Computed values

Calculations on monoclinic Ni<sub>2</sub>PtF<sub>8</sub> (space group C2/m, monoclinic) with r2SCAN+rVV10 (remark: not the ground state) yield a calculated band gap of 1.84 eV.